[r²SCAN+U] SrPbCu4O4 (P2/c): E_form = -1.20 eV/atom